First-principles data

1. Rh7Al (Fm-3m): GFN1-xTB (tight binding) K_0 185 GPa
2. Fe8Co4GaGe3 (P-43m): SevenNet-l3i5 (machine-learned potential) K_0 141 GPa
3. MgMnRh2 (Fm-3m), on the lattice of MgTaRh2: PET-OMat-S (machine-learned potential) K_0 83 GPa
4. Mg2La2Sb2P (I4/mmm): MACE-MPA-0 (machine-learned potential) K_0 53 GPa
5. NbReSe4 (Pm): r²SCAN+D3(BJ) K_0 51 GPa
6. SrMg2Te3 (P-3m1): PET-OMat-S (machine-learned potential) K_0 41 GPa
7. Cd2SeTe (P3m1): DFT-LDA K_0 49 GPa
8. Sr2UMnO6 (Fm-3m): SevenNet-l3i5 (machine-learned potential) K_0 101 GPa
9. SrCaInN (Cmcm): SevenNet-l3i5 (machine-learned potential) K_0 38 GPa
10. K4NiPdS4 (C2/m): MACE-MPA-0 (machine-learned potential) K_0 34 GPa
11. Ta4VCr5 (P4/mmm): MACE-MPA-0 (machine-learned potential) K_0 238 GPa
12. NbS2 (R-3m): HSE06+D3(BJ) K_0 59 GPa; vs experiment: NbS2 (phase not stated): bulk modulus = 57 GPa
13. MnNi5Cu6 (Immm): r²SCAN (remark: doubtful) K_0 178 GPa
14. Fe5Co2Pd (I-4m2): MACE-MPA-0 (machine-learned potential) K_0 180 GPa
15. Mn2Pt3 (I4/mmm): MACE-MPA-0 (machine-learned potential) (remark: not the ground state) K_0 182 GPa
16. NiAg5 (Cmmm): GGA-PBEsol K_0 131 GPa
17. MgPb3Sn2Se6 (P3m1): GGA-PBEsol K_0 56 GPa
18. Rb2ZnHgF6 (Fm-3m): GGA-PBEsol K_0 68 GPa
19. LiScNiSi (F-43m): B3LYP K_0 109 GPa
20. Y6GeTe3Se2 (C2/m): GGA-PBEsol K_0 72 GPa
21. Ag2Zn2AlGaSe6 (P1): GGA-PBEsol K_0 62 GPa
22. CoIn2 (Fm-3m), on the lattice of PdIn2: r²SCAN K_0 46 GPa
23. Mg2SnSe4 (I-42m): PET-MAD-S 1.6+D3(BJ) (machine-learned potential) K_0 30 GPa
24. Sc4Li3Zn (P4/mmm), with the lattice vectors of Sc4Pd3Zn: MACE-MPA-0 (machine-learned potential) K_0 60 GPa
25. HfPdAu (I4mm): GGA-PBEsol K_0 182 GPa
26. SrLi6F8 (R-3): PET-MAD-S 1.6 (machine-learned potential) K_0 59 GPa
27. V5Pt (C2/m): PET-OMat-S (machine-learned potential) K_0 199 GPa
28. AuAlTe2 (I-42d): optPBE-vdW K_0 48 GPa
29. Hf3Bi2Sb (Cmcm): GGA-PBEsol K_0 104 GPa
30. BaAgAl6 (P4/mmm): PET-OMAD-S (machine-learned potential) K_0 60 GPa
31. Y2MnS4 (Fd-3m): PET-OMat-S (machine-learned potential) K_0 65 GPa
32. Mn2Zr2CSi2 (I4/mmm): HSEsol (remark: doubtful) K_0 117 GPa